Calculated properties

r2SCAN+SOC gives barium pentatitanate (P2$_{1}$/c, #14) a valence spin splitting of 0.00 meV, a valence spin splitting coefficient α of 0.00 eV Å, a conduction spin splitting of 0.00 meV and a conduction spin splitting coefficient α of 0.00 eV Å. r2SCAN+SOC gives germanium dibromide (P2$_{1}$/c, #14) a valence spin splitting of 0.00 meV, a valence spin splitting coefficient α of 0.00 eV Å, a conduction spin splitting of 0.00 meV and a conduction spin splitting coefficient α of 0.00 eV Å.